Calculated properties

Compound, Symmetry, Case, Theory, Remark, Result
ScO (scandium oxide), "P6_3/mmc, hexagonal", "point defect N_O, 1 of 18 replaced", SevenNet-0 (machine-learned potential), -, substitution energy E_sub 2.1 eV
Y5GeTe4, -, "(001) film, about 9 Å thick, with Sc for the outermost Y", GGA-PBEsol, -, E_vac − EF 3.5 eV
MoV4SSe9, "R3m, rhombohedral", -, rMS-RPBEl, -, density of electronic states g(E) within roughly 0.4 eV on either side of the Fermi level 0.221 states/eV per atom; spin polarisation near the Fermi level -11.98 %; maximum atom-resolved spin moment 1.138 μ_B
KNaSn2Cl6 (potassium sodium tin chloride), "R3, rhombohedral", "point defect V_Sn[0] (6-fold site), 40-atom simulation cell", r²SCAN, -, calculated largest energy gap near the Fermi level 1.153 eV; calculated occupied-unoccupied gap 0.736 eV
Ti-Ta-Nb-Ru compound Ti3Ta2Nb2Ru7, "Pm, monoclinic", "point defect V_Ru[0] (site 2 of 7), vs. pure elements, 28 atoms/cell", HSE, doubtful: it includes the strain energy of another functional's geometry, E_form 2.7 eV
Nb2Co7, C2/m, "(001) surface, 5.8 Å film", GGA-PBEsol, -, E_vac − EF 4.9 eV
Nb, -, "(001) thin film, roughly 14 Å in thickness, outermost Nb sites occupied by Mo", HSE, -, density of electronic states g(E) within roughly 0.2 eV on either side of the Fermi level 0.588 states/eV per atom
Pd-Cd compound Pd3Cd, "P6_3/mmc, hexagonal", -, r²SCAN, -, elastic tensor component C33 243.1 GPa; elastic tensor component C44 31.48 GPa; ν (Hill average) 0.394; longitudinal sound velocity vl (polycrystalline) 4.187 km/s; isotropic aggregate VS 1.750 km/s; Debye characteristic temperature from elastic data 234.3 K
Sb2S2Te, "R-3m, rhombohedral", "two-dimensional (2D) nanosheet, layer count 1", rev-vdW-DF2, -, ΔHf -0.2 eV per atom
AgZnPO4, I-4, "Sb substituting for P, 1 in 5", r2SCAN+rVV10, -, calculated largest energy gap near the Fermi level 1.663 eV; calculated occupied-unoccupied gap 1.663 eV
BaNiF6 (barium nickel fluoride), -, "(11-20) thin film, roughly 11 Å in thickness, outermost F sites occupied by Br", GGA-PBEsol, -, mean NN distance 2.017 Å; height difference Δz between the highest and lowest atoms 12.15 Å; nearest-neighbour distance from a substitution site to the rest of the slab 2.778 Å
Ir-Rh-Cu compound IrRh4Cu2, "Imm2, orthorhombic", -, GGA-PBEsol, -, cell volume per atom 13 Å³ per atom
Ca2LaBiO6, R-3, -, SevenNet-l3i5 (machine-learned potential), -, elastic tensor component C44 50.91 GPa; ν (Hill average) 0.277
La2SnSe, -, "(010) film, about 12 Å thick (on the ordered crystal's own axes), with Y for the outermost La", GGA-PBEsol, -, mean NN distance 3.009 Å; height difference Δz between the highest and lowest atoms 9.251 Å; nearest-neighbour distance from a substitution site to the rest of the slab 3.022 Å
Sb5As3Se12, "Pm, monoclinic", -, rev-vdW-DF2, -, cell volume per atom 26 Å³ per atom
Na2ZnFeF6 (sodium zinc iron fluoride), "Amm2, orthorhombic", -, GGA-PBEsol, -, calculated Eg 0.0 eV
CoCuSn4, R-3m, "(11-20) surface, 4.4 Å film", r2SCAN+rVV10, -, surface energy 0.9 J m⁻²
blue gold (AuIn2), -, "point defect Ag_In, 1 of 16 replaced", r²SCAN, -, cell parameter a 6.549 Å; average distance from the impurity site to the 4 nearest atoms 2.877 Å; ΔV/V (per-atom volumes) -0.783 %
SnSe5 (tin selenide), "C2/m, monoclinic", -, HSE06+D3(BJ), -, calculated largest energy gap near the Fermi level 0.781 eV; calculated occupied-unoccupied gap 0.781 eV
AlPSiS, "P3m1, trigonal", -, rVV10, -, cell volume per atom 22 Å³ per atom
MgAgInS3 (magnesium silver indium sulfide), "Cm, monoclinic", -, GGA-PBEsol, doubtful, harmonic mean of the directional hole effective masses 1.000 m_0
Nb2AlC MAX phase, P63/mmc, "Ag substituting for Al, 25% Ag", DFT-LDA, -, density of electronic states g(E) within roughly 0.4 eV on either side of the Fermi level 0.424 states/eV per atom
NbGe2 (niobium germanide), "P3_212, trigonal", "point defect Zn_Ge, 1 of 18 replaced", HSE, -, substitution energy E_sub 0.3 eV
RaAg2SnSe4 (radium silver tin selenide), "I222, orthorhombic", "point defect V_Ra[0], 32-atom simulation cell", HSE, -, calculated largest energy gap near the Fermi level 1.080 eV; calculated occupied-unoccupied gap 0.000 eV
ordered Sr0.2Ca0.8S, "C2/m, monoclinic", "point defect Li_i[0], vs. pure elements, 30 atoms/cell", r2SCAN+D4, -, E_form 1.1 eV
BeAg2SnSe4 (beryllium silver tin selenide), "I-42m, tetragonal", "point defect Zn_Be, 1 of 4 replaced", LAK, -, calculated largest energy gap near the Fermi level 0.489 eV; calculated occupied-unoccupied gap 0.489 eV
Y-Zn-Ga compound YZnGa2, "P4/mmm, tetragonal", "point defect Lu_Y, 1 of 8 replaced", r2SCAN+SOC, doubtful: it includes the strain energy of another functional's geometry, substitution energy E_sub 0.1 eV
Mg-Pt-Al compound Mg5Pt6Al, "Immm, orthorhombic", "point defect Fe_Pt (13-fold site), 1 of 12 replaced", PET-OMat-S (machine-learned potential), -, substitution energy E_sub 2.3 eV
Rh-Cu-Al compound Rh2CuAl, "P4/mmm, tetragonal", "point defect Hg_Al, 1 of 8 replaced", r²SCAN, -, density of electronic states g(E) within roughly 0.4 eV on either side of the Fermi level 0.840 states/eV per atom
Na9Ta2VTe12, P3m1, -, GGA-PBEsol, -, electron effective mass m* 0.53 m_0
BaNiSi (barium nickel silicide), "Cmce, orthorhombic", "(001) facet, thickness t = 15.0 Å", HSE, -, calculated Eg 0.0 eV
Lu4C3 (lutetium carbide), "I-43d, cubic", -, r²SCAN, -, bulk elastic modulus 100 GPa